DFT results

r2SCAN+SOC predicts that a neutral Si vacancy (next to 4 Si, 2 Ti and 2 Zr) in ZrTiCu2Si4 [P4mm] (32-atom cell) has a density of states within about 0.4 eV of the Fermi energy of 0.415 states/eV per atom.
rev-vdW-DF2 gives Au6CuAgSn6 [R3] a density of states within about 0.4 eV of the Fermi energy of 0.356 states/eV per atom.
HSE06 gives neutral antisite Ni on the B sublattice in LaNi3GaB [P-31m] (simulation box of 36 atoms) a density of states within about 0.4 eV of the Fermi energy of 0.445 states/eV per atom.
rVV10 predicts that Te at the vanadium position in 1T-VS2 (1 in every 9 substituted) has a density of states within about 0.4 eV of the Fermi energy of 0.554 states/eV per atom, a spin polarization near the Fermi level of 16.16 %, a cell spin magnetic moment of 1.964 μ_B and a largest local spin magnetic moment μ_spin of 0.671 μ_B.
PBEsol predicts that LaPd4Sn2 [P42/mnm] has a density of states within about 0.4 eV of the Fermi energy of 0.576 states/eV per atom.
HSE06 gives Ti at the vanadium position in VS [P-6m2] (1 in every 18 substituted) a density of states within about 0.4 eV of the Fermi energy of 0.518 states/eV per atom.
LDA gives Ni at the Rh position in C15 PuRh2 (1 in every 16 substituted) a density of states within about 0.4 eV of the Fermi energy of 2.186 states/eV per atom, a spin polarization near the Fermi level of 73.61 %, a cell spin magnetic moment of 38.16 μ_B and a largest local spin magnetic moment μ_spin of 4.699 μ_B.
HSE06 gives Sr2MgRhO6 [R-3] (remark: not the ground state) a density of states within about 0.4 eV of the Fermi energy of 0.032 states/eV per atom, a spin polarization near the Fermi level of -99.06 % and a largest local spin magnetic moment μ_spin of 1.459 μ_B.
r2SCAN-L predicts that Ti2C [I41/amd] has a density of states within about 0.4 eV of the Fermi energy of 0.528 states/eV per atom.
PBEsol gives Fe at the Mn position in MnZnGa2 [P4/mmm] (1 in every 8 substituted) a density of states within about 0.4 eV of the Fermi energy of 0.381 states/eV per atom, a spin polarization near the Fermi level of 9.90 %, a cell spin magnetic moment of 0.424 μ_B and a largest local spin magnetic moment μ_spin of 2.986 μ_B.
MS0 predicts that Ga2AlN2P [P63mc] has a density of states within about 0.4 eV of the Fermi energy of 0.042 states/eV per atom.
PBEsol gives a neutral Ag monovacancy in AgCu7 [P2/m] (simulation box of 32 atoms) a density of states within about 0.4 eV of the Fermi energy of 0.298 states/eV per atom.
r2SCAN+D3(BJ)+SOC predicts that Ca at the Ba position in BaLaTi2O5 [P4/mmm] (1 in every 4 substituted) has a density of states within about 0.4 eV of the Fermi energy of 0.343 states/eV per atom.
r²SCAN gives CrTaC2 [R-3m] a density of states within about 0.4 eV of the Fermi energy of 0.336 states/eV per atom, a spin polarization near the Fermi level of 28.92 % and a largest local spin magnetic moment μ_spin of 2.352 μ_B.
r²SCAN predicts that Ga8N3P3Sb2 [Cm] has a density of states within about 0.4 eV of the Fermi energy of 0.086 states/eV per atom.
PBEsol gives Mg6FePd5In2 [C2/m] (two solute atoms far from each other) a density of states within about 0.4 eV of the Fermi energy of 0.503 states/eV per atom, a spin polarization near the Fermi level of -32.34 %, a cell spin magnetic moment of 2.817 μ_B, a largest local spin magnetic moment μ_spin of 1.931 μ_B and a binding energy Eb of the defect pair (negative for attraction) of 0.107 eV.
AM05 predicts that Nb3WC4 [R-3m] has a density of states within about 0.4 eV of the Fermi energy of 0.382 states/eV per atom.
LDA gives substitutional Cd in α-Bi (1 in every 32 substituted) (remark: doubtful: it relaxed to a cell whose proportions differ from the given one's by over 8%) a density of states within about 0.4 eV of the Fermi energy of 0.365 states/eV per atom.
PBEsol gives a neutral Ir interstitial in IrAl5 [I4/mcm] (48-atom cell) a density of states within about 0.4 eV of the Fermi energy of 0.305 states/eV per atom.
PBEsol predicts that neutral antisite Al on the Nb sublattice in D022 NbAl3 (simulation box of 36 atoms) has a density of states within about 0.4 eV of the Fermi energy of 0.269 states/eV per atom.
HSE06 predicts that Al at the Ga position in Zr2PdNiCu2Ga2 [P-4m2] (1 in every 8 substituted) has a density of states within about 0.4 eV of the Fermi energy of 0.291 states/eV per atom.
MS-B86bl gives InAuAs2 [P-1] a density of states within about 0.4 eV of the Fermi energy of 0.236 states/eV per atom.
HSEsol gives tetragonal YC2 a density of states within about 0.4 eV of the Fermi energy of 0.206 states/eV per atom.
HSE06 gives SrLaIr4Ge4 [P4/mmm] a density of states within about 0.4 eV of the Fermi energy of 0.288 states/eV per atom.
PBEsol predicts that Mo substituting for Rh (12-fold site) in Rh2Al5 [P63/mmc] (1 in 8) has a density of states within about 0.4 eV of the Fermi energy of 0.323 states/eV per atom.
LDA gives Li at the Zn position in HfCu4Zn4 [I4/mmm] (1 in every 12 substituted) a density of states within about 0.4 eV of the Fermi energy of 0.331 states/eV per atom.
HSEsol predicts that Ba3RuFe2O9 [P-3m1] has a density of states within about 0.4 eV of the Fermi energy of 0.085 states/eV per atom, a spin polarization near the Fermi level of 98.88 % and a largest local spin magnetic moment μ_spin of 3.927 μ_B.
PBEsol predicts that Rb at the Ba position in Ba2ScPd4Sb3 [C222] (1 in every 6 substituted) has a density of states within about 0.4 eV of the Fermi energy of 0.556 states/eV per atom.
PBEsol gives Si at the Ge position in Ni5SnGe [P4/mmm] (1 in every 4 substituted) (remark: doubtful: the average over energy may be far from the value at the Fermi level itself, and can even change the other way) a density of states within about 0.4 eV of the Fermi energy of 0.455 states/eV per atom.
r²SCAN predicts that Sc2Rh4TlAl [P4/mmm] has a density of states within about 0.4 eV of the Fermi energy of 0.270 states/eV per atom.
r2SCAN+SOC predicts that BaRuIn3 [Pm-3m] has a density of states within about 0.4 eV of the Fermi energy of 0.507 states/eV per atom.
MS-PBEl predicts that a neutral Pd monovacancy (site 2 of 5) in VPd12Ag3 [P4/mmm] (simulation box of 32 atoms) has a density of states within about 0.4 eV of the Fermi energy of 0.940 states/eV per atom.